First-principles data

| crystal | symmetry | case | theory | remark | result |
|---|---|---|---|---|---|
| PtNi2Ga | I-4m2 | (100) surface, 3.7 Å film | HISS | - | workfunction 4.96 eV |
| rhombohedral In₂Mg₃Ni₂(112̄0) | R3̄m | film 11.2 angstroms in thickness | HSE06 | doubtful: it includes the strain energy of another functional's geometry | surface energy γ 1.03 J/m² |
| monoclinic CdC₄N₂H₄Cl₂(100) | C2/m | film 5.8 angstroms in thickness | r2SCAN | - | CBM depth below vacuum 4.10 eV |
| monoclinic In₂S₃Sb₂Te₃ | Pm | - | HSE06+D3(BJ) | doubtful: it includes the strain energy of another functional's geometry | formation energy from the elements -0.32 eV per atom |
| monoclinic Br₄I₂IrLi₂ | C2/m | - | r2SCAN+D3(BJ) | - | density 5.362 g cm⁻³; average nearest-neighbour interatomic distance 2.553 Å; a-axis lattice constant 6.614 Å; lattice constant b 11.80 Å; lattice constant c 6.187 Å; conventional unit-cell parameter β 90.84 deg |
| Y4AuAl3 | P4/mmm | - | rev-vdW-DF2 | - | density of electronic states g(E) within roughly 0.2 eV on either side of the Fermi level 0.686 states/eV per atom |
| rhombohedral CaLa₂O₆Zr | R3̄ | - | PBEsol | - | V/N 14.6 Å³ per atom |
| monoclinic CaGa₄O₇ | C2/c | - | DSH | - | theoretical largest eigenvalue gap in the neighborhood of the Fermi level 6.401 eV; theoretical electronic gap between occupied and empty levels 6.401 eV |
| orthorhombic ClIO₄Pb₂Sb₂ | Amm2 | - | PBE0 | - | shear modulus (VRH average) 20.11 GPa; polycrystalline Young's modulus (Hill) 50.60 GPa; Γ-point frequency of the computational cell's topmost phonon branch 579.6 1/cm; ΔE_mix vs. Cmcm PbSbO₂I and Cmcm PbSbO₂Cl 14.50 meV/atom; ν_VRH 0.258; isotropic aggregate VP 2.974 km s⁻¹ |
| Sr3CaGe2S8 | C2 | - | r2SCAN | - | V/N 27.2 Å³ per atom |
| trigonal Ag₅PdSn₂ | P3m1 | substitutional lithium impurity at the silver site (site 3 of 5), Li doping level: 5% | r2SCAN-L | doubtful: differences from other cells or methods may come from unequal k-meshes, smearings or other settings | density of electronic states g(E) within roughly 0.4 eV on either side of the Fermi level 0.339 states/eV per atom |
| tetragonal Ba₂CuO₆W | I4/mmm | - | optPBE-vdW | doubtful: the moment doesn't fit the electron count, so bands are partly filled on this k-mesh | largest on-site spin moment 0.582 μB |
| orthorhombic GaRh₅Y₆(001) | Immm | film 14.5 angstroms in thickness | HISS | doubtful: it includes the strain energy of another functional's geometry | surface energy γ 1.29 J/m² |
| monoclinic HfNb₂O₈Ti | Pm | substitutional selenium impurity at the oxygen site (site 4 of 8), 1 of 16 replaced | SOGGA11 | doubtful: it includes the strain energy of another functional's geometry | substitution energy E_sub 3.58 eV |
| BaRhIrSn2 | I-4m2 | - | N12 | - | density of electronic states g(E) within roughly 0.4 eV on either side of the Fermi level 0.522 states/eV per atom |
| orthorhombic AsNb₂P(010) | Imm2 | film 5.1 angstroms in thickness | rMS-RPBEl | doubtful: it includes the strain energy of another functional's geometry | surface energy γ 2.41 J/m² |
| IrLaZn | - | slab cut parallel to the (112̄0) plane, about 11 Å thick, with cobalt in place of the outermost iridium | N12 | - | workfunction 2.90 eV |
| Fe3Co6Ni2Pd4 | Cm | - | PBEsol | - | density of electronic states g(E) within roughly 0.4 eV on either side of the Fermi level 1.183 states/eV per atom; spin polarization near the Fermi level -61.70 %; largest on-site spin moment 2.642 μB; ΔE_mix vs. R3m FeCo₂Ni₂ and R3m FeCo₂Pd₂ 13.51 meV/atom |
| triclinic Cu₄GeHg₂S₄Se₄Si | P1 | - | r2SCAN | doubtful: the gap is so narrow that the bands may be inverted | mh* (harmonic average over directions) 0.190 m₀ |
| rhombohedral Al₂AsP | R3̄m | substitutional antimony impurity at the arsenic site, Sb doping level: 25% | LDA | - | density of electronic states g(E) within roughly 0.4 eV on either side of the Fermi level 0.298 states/eV per atom |
| hexagonal Ba₅Ga₅Sn | P6̄m2 | substitutional yttrium impurity at the barium site (14-fold site), 1 of 15 replaced | LDA | - | density of electronic states g(E) within roughly 0.4 eV on either side of the Fermi level 0.428 states/eV per atom |
| Cd3HgZn2Se6 | Cm | neutral Se vacancy (next to 2 Cd and 2 Zn), 36-atom cell, from the pure elements | PET-OMat-S+D3(BJ) (machine-learned potential) | - | formation energy E_f 2.61 eV |
| hexagonal HfPdSi(101̄0) | P6̄2m | film 13.2 angstroms in thickness | r2SCAN+rVV10+SOC | - | density of electronic states g(E) within roughly 0.2 eV on either side of the Fermi level 0.301 states/eV per atom |
| BaSrHfZrO6 | P21 | Sc substituting for Ba, 1 in 4 | PBEsol | - | total magnetic moment per cell 0.923 μB; largest on-site spin moment 0.304 μB |
| TaW2Mo2 | R-3m | (0001) surface, 9.1 Å film | r2SCAN | - | surface energy γ 3.24 J/m² |
| cubic Ag₇Cr | Fm3̄m | neutral vacant silver site (next to 12 Ag), supercell of 32 atoms, under chromium-rich conditions | PET-OMat-S (machine-learned potential) | - | formation energy E_f 0.96 eV |
| NdN | Fm-3m | (110) surface, 3.5 Å film | PBEsol | - | density of electronic states g(E) within roughly 0.2 eV on either side of the Fermi level 2.570 states/eV per atom; spin polarization near the Fermi level 98.99 %; largest on-site spin moment 2.787 μB |
| Pb5SnS6 | C2/m | (010) surface, 18.7 Å film | r2SCAN+rVV10 | - | surface energy γ 0.55 J/m² |
| hexagonal Fe₃SiZr₂ | P6₃/mmc | substitutional hafnium impurity at the zirconium site, Hf doping level: 8.33% | PBEsol+DMFT | - | max. long-lived d moment (PM state) 0.906 μB; largest equal-time local magnetic moment of any d shell 1.949 μB |
| hexagonal AgCuZr | P6̄m2 | neutral carbon interstitial, supercell size: 36 atoms, reference: pure elements | PBEsol | - | formation energy E_f 1.30 eV |
| monoclinic Ac₄H₄SSe₂Te | C2/m | - | r2SCAN | - | conduction-band effective mass 0.35 m₀ |
| rhombohedral MgN₂V(112̄0) | R3̄m | film 5.8 angstroms in thickness | PBEsol | - | surface energy γ 2.07 J/m² |